{"formula": "wurtzite AlN with Cr replacing Al at the 180° domain wall on (10-10)", "case": "IDB* boundary (zigzag), defect carrying charge 0, sheet density of one defect per 93 Å², wall translated with a flat profile", "xc": "LDA on r2SCAN+rVV10 geometries", "remark": "not checked against measurements", "intrinsic domain-wall motion barrier (no defect) for the same wall area [eV]": 2.976}
{"formula": "tetragonal ScCu2", "sg": "No. 139", "case": "(101) single crystal, transport along [010], fully diffuse surface scattering (p = 0)", "xc": "r2SCAN + a Boltzmann size-effect model", "remark": "not checked against measurements; its bulk resistivity comes from a calculation that missed its lab check", "ρ_film (5 nm, 295 K) [uOhm cm]": 21.3, "ρ_film (10 nm, 295 K) [uOhm cm]": 16.6, "ρ_film (20 nm, 295 K) [uOhm cm]": 14.1}
{"formula": "gaseous MoF5(NHtBu)", "case": "name: (tert-butylamido)pentafluoromolybdenum", "xc": "ωB97X-D3(BJ)", "shortest center-to-ligand Mo-F distance [angstrom]": 1.829, "longest Mo(center)–F(ligand) distance [angstrom]": 1.849, "molybdenum–nitrogen distance [angstrom]": 1.897, "smallest F–Mo–F valence angle [°]": 85, "maximum F–Mo–F valence angle [°]": 168, "smallest fluorine–molybdenum–nitrogen angle [°]": 79}
{"formula": "ZnInGaO4", "sg": "R3m", "case": "Al on Ga's site", "xc": "r2SCAN with HSE06 band edges", "remark": "a further charge may be stable", "only thermodynamically stable charge state [e]": 0.00}
{"formula": "polar orthorhombic (Pca21) Hf0.5Zr0.5O2 with Tb on 12.5% of the cation sites and compensating vacancies on 3.12% of the O sites", "case": "zero external stress, random alloy modelled by one Hf14Zr14Tb4O62 SQS", "xc": "r2SCAN+rVV10", "effective coordination of Tb atoms": 6.8, "mean bond distance of Tb to its bonded neighbours [angstrom]": 2.308, "effective coordination of Hf atoms": 6.5, "mean bond distance of Hf to its bonded neighbours [angstrom]": 2.122, "effective coordination of Zr atoms": 6.6, "mean bond distance of Zr to its bonded neighbours [angstrom]": 2.143}
{"formula": "cubic RhAl (rhodium aluminide)", "sg": "No. 221", "case": "freestanding 0.63 nm (110) film, slab of 3 atomic layers, ordered O adlayer (8 atoms/nm²) on the top surface", "xc": "RPBE on rescaled r2SCAN geometries", "electronic density of states D(EF) per atom of the conducting material [states/(eV atom)]": 0.506}
{"formula": "wurtzite Al0.67Sc0.33N with B on 16.7% of the cation sites", "case": "(0001) film at +2% biaxial strain, one quasi-random Al24Sc16B8N48 cell, lowest unconstrained path found for polarization reversal in 48 formula units", "xc": "r2SCAN+rVV10", "remark": "not checked against measurements", "polarization switching barrier [meV per formula unit]": 63.5}
{"formula": "the gas-phase dissociation Hf(OMe)4(NCMe) → Hf(OMe)4 + MeCN", "case": "NCMe: acetonitrile", "xc": "PBE0-D3(BJ)//ωB97X-D3(BJ)", "remark": "not checked against measurements", "BDE(0 K) [eV]": 0.28}
{"formula": "vacuum-separated Hf0.5Zr0.5O2 (011) slab containing 8 cation planes and constructed from the non-centrosymmetric orthorhombic structure (space group Pca2_1)", "case": "1 O removed per 37 Å² on each side and 2 Cl added for each one removed, polar axis along [001], Hf and Zr on alternating planes, faces identified by the as-cut polarization", "xc": "r2SCAN+rVV10", "remark": "not checked against measurements; the film left that phase as it relaxed, and what it became depends on the search", "mean bond length of Cl bound to 1 cation (at the polarization's positive face) [Å]": 2.36, "mean Bader charge of Cl bound to 1 cation (at the polarization's positive face) [e]": -0.64, "average M–Cl_2c bond length on the positive polar face [angstrom]": 2.70, "average Bader charge of 2-fold coordinated Cl on the positive polar surface [e]": -0.70, "average M–O_3c bond length on the positive polar face [angstrom]": 2.08, "average Bader charge of 3-fold coordinated O on the positive polar surface [e]": -1.29}
{"formula": "AlHCl2_ads on tungsten (110)", "xc": "rev-vdW-DF2", "adsorption zero-point energy difference, adsorbed minus free state [eV]": 0.03, "adsorbate net charge from Bader charge analysis [e]": -0.42, "change in work function due to adsorption of one adsorbate per 1.14 nm² [eV]": 0.28, "largest harmonic frequency of the adsorbed species [cm-1]": 1522}
{"formula": "clean RuAl(110)", "case": "surface Ru atom (bonded to 6 Al and 4 Ru, and to Cl of the adsorbate; 0.1 Å above the adsorbate-free surface's top heavy atom; one of 5 alike) beside reacted TiCl4 (split into Cl3Ti (on Al and Ru) and Cl (on Al and Ru)), coverage = 1.00/nm2", "xc": "RPBE ΔSCF on r2SCAN+rVV10 geometries", "remark": "its lab check passed, but had no case like this; other products may be lower", "ΔBE(Ru 3d5/2) vs. the substrate peak [eV]": -0.03}
{"formula": "bare Ir(111)", "case": "B atom (bonded to 3 Cl, and to Ir of the surface) of intact adsorbed BCl3, coverage 0.98 per nm²", "xc": "r2SCAN+rVV10", "remark": "at best metastable, as a reacted form is lower", "shortest B–Cl bond length [angstrom]": 1.78, "d_max(B–Cl) [angstrom]": 1.97, "B–Ir bond length to the surface [angstrom]": 2.12, "Δz above the uppermost heavy atom of the adsorbate-free surface [angstrom]": 2.1}